Simulation summary

a-HfO₂ with 6.7 F/nm², reaction HfH3* + F* + H2(g) → HfH4* + HF(g) at a top Hf atom (originally bonded to 5 F and 1 O), 1.19 nm² surface cell by rev-vdW-DF2//r²SCAN+rVV10 (remark: not checked against measurements; one patch of a glass that a learned potential made; the surface is metastable, as it has a lower form) => energy of reaction for ligand uptake 2.08 eV
fluorinated monoclinic ZrO2(-111), with 18.0 F per nm², reaction Zr(OCH3)3* + F* + Si(CH3)3(OCH3)(g) → Zr(OCH3)4* + SiF(CH3)3(g) at a top Zr atom (originally bonded to already come out onto the surface, 6.4 Å from its site, and has 6 F), in a rebuilt form of the surface, 1.33 nm² cell by rev-vdW-DF2//r²SCAN+rVV10 (remark: not checked against measurements; includes a rearrangement of the surface; the surface has many rebuilt forms, and lower ones may exist; the surface is metastable, as it has a lower form) => energy of reaction for ligand uptake -0.50 eV
fluorinated α-phase Al₂O₃(0001) with 15.3 F per square nanometre, reaction Al* + DME(g) → Al(DME)* (DME = 1,2-dimethoxyethane) at a top Al atom (originally bonded to 3 O and 3 F), 1.37 nm² surface cell by RPBE//r²SCAN+rVV10 (remark: not checked against measurements; a state may be metastable) => energy of reaction for ligand uptake 1.20 eV
α-AlF3(01-12) with one added AlF3 unit, reaction AlH2* + F* + SiH4(g) → AlH3* + SiH3F(g) at the added Al atom (originally bonded to 5 F), 1.92 nm² cell by RPBE//r²SCAN+rVV10 (remark: not checked against measurements; a state may be metastable) => energy of reaction for ligand uptake 0.98 eV